Computed values

Task: estimate the HSE result for SrCa3O4 (Pm-3m).
Answer: lattice constant a 4.911 Å, density 3.811 g/cm³ and mean distance to the nearest neighbour 2.456 Å

Q: What does r²SCAN give for NbV7B8 (C2) (+3% biaxial strain in the (001) plane)?
A: The lattice constant a is 4.404 Å, the lattice constant b is 16.78 Å, the lattice constant c is 4.237 Å, the density is 5.687 g/cm³, the mean distance to the nearest neighbour is 2.032 Å and the shortest distance from Nb to its first shell of neighbours is 2.282 Å.